Simulation summary

[rev-vdW-DF2] F3 Ge1 Tl1 (space group P21/m, #11), sheet, 1L nanosheet: ionization potential (IP) = 6.46 eV
[HSE06@PBE] rutile MgF2 (space group P42/mnm), (001) surface, 6.2 Å film: ionization potential (IP) = 10.19 eV
[PBE+D3(BJ)] Mo1 S1 Te1 (space group R3m, #160), sheet, 2 monolayers (remark: doubtful): ionization potential (IP) = 3.38 eV
[PBE+D3] C3 Pb1 Si2(100) surface (space group Imm2, #44), 9.8 Å slab: ionization potential (IP) = 5.03 eV